Calculated properties

r²SCAN gives VCrRhIr (space group Pmmm) an average QTAIM charge of V of 1.19 e, an average QTAIM charge of Cr of 0.86 e, an average QTAIM charge of Rh of -0.80 e and an average QTAIM charge of Ir of -1.25 e. r²SCAN gives hexagonal Al3Cu2Hf3Pd (space group P-62m, hexagonal) an average QTAIM charge of Hf of 1.51 e, an average QTAIM charge of Pd of -3.24 e, an average QTAIM charge of Cu of -2.35 e and an average QTAIM charge of Al of 1.14 e. r²SCAN predicts that ScPO4 (space group Cmcm) has an average QTAIM charge of Sc of 2.21 e, an average QTAIM charge of P of 3.89 e and an average QTAIM charge of O of -1.52 e. r²SCAN+rVV10 predicts that monoclinic BaS6Sr5 (space group C2/m, monoclinic) has an average QTAIM charge of Ba of 1.44 e, an average QTAIM charge of Sr of 1.53 e and an average QTAIM charge of S of -1.51 e. r²SCAN+U predicts that trigonal CdCl6KNp (space group P-31c, trigonal) has an average QTAIM charge of K of 0.89 e, an average QTAIM charge of Cd of 1.24 e, an average QTAIM charge of Np of 2.13 e and an average QTAIM charge of Cl of -0.71 e. r²SCAN+U+rVV10 gives In3Cr2Cl7 (space group C2/m) an average QTAIM charge of In of 0.81 e, an average QTAIM charge of Cr of 1.39 e and an average QTAIM charge of Cl of -0.74 e. r²SCAN gives tetragonal Ge3NiY (space group I4mm, tetragonal) an average QTAIM charge of Y of 1.73 e, an average QTAIM charge of Ni of -0.51 e and an average QTAIM charge of Ge of -0.41 e. r²SCAN predicts that orthorhombic InScY3 (space group Cmcm, orthorhombic) has an average QTAIM charge of Y of 0.77 e, an average QTAIM charge of Sc of 0.13 e and an average QTAIM charge of In of -2.23 e.